## HfMnTi2 (F-43m)
DFT (r2SCAN) results
shear modulus: 52 GPa
Young's modulus: 131 GPa

## CoSn6Y2 (Cmmm)
DFT (r2SCAN) results
bulk modulus: 70 GPa

## Mn16O31Se (Fmm2)
r2SCAN+U results
remark: the magnetic order is undecided
magnetic moment: 0.75 μB per atom

## Fe2Ga3Mn (Cmmm), no spin
DFT (r2SCAN) results
formation energy: 0.28 eV per atom